Li$_2$CoMn$_3$O$_8$ in R3m, +1% biaxial strain in the (0001) plane by PBE+U -> maximum local spin moment 2.869 μ_B
Al$_3$NPAs in Imm2 by PET-OMAD-S (machine-learned potential) -> lowest optical phonon frequency at Γ (imaginary shown as negative) 98.73 cm^-1
CaSnSe$_2$Te, ultrathin sheet by rev-vdW-DF2 -> average DOS within approximately ±0.2 eV of the Fermi level 0.879 states/eV per atom
YCuAs$_2$ in P4/nmm by GGA-PBEsol -> average DOS within approximately ±0.2 eV of the Fermi level 0.258 states/eV per atom